DFT results

We ran RPBE on rescaled r²SCAN geometries on a freestanding [100]-oriented nanowire, 1.26 nm in diameter, of cubic Mo (Im-3m) (25-atom repeat unit) (remark: this method missed its lab check on elements' work functions) and found that its Φ is 4.02 eV. When atomic I adlayer on Al-terminated NiAl(100) (1.0 nm² surface supercell) is calculated with rev-vdW-DF2, the WF at 1.0 per nm² is 4.25 eV, the adsorbate Bader charge, averaged over the adlayer, at 1.0 adsorbates/nm² is -0.73 e, the WF at 2.0 per nm² is 4.26 eV, the adsorbate Bader charge, averaged over the adlayer, at 2.0 adsorbates/nm² is -0.73 e, the WF at 3.0 per nm² is 4.31 eV and the adsorbate Bader charge, averaged over the adlayer, at 3.0 adsorbates/nm² is -0.72 e.